Computed values

TiN (Fm-3m), cleavage through a sheet of Ta on Ti sites in the (100) plane, 2.79 Ta per nm² or 1 per 4 primitive cells of the plane, neutral cell, cut between atomic planes 2.12 Å apart, with Ti and N outermost on both sides / RPBE on rescaled r²SCAN geometries (remark: not checked against measurements) / change in unrelaxed cleavage energy per Ta atom with respect to the pristine crystal -0.05 eV / maximum traction under rigid separation (estimated at the r2SCAN peak-traction opening) 27.2 GPa / peak traction change Δσ_max/σ_max,0 relative to the pure crystal (estimated at the r²SCAN peak opening) 0.8 %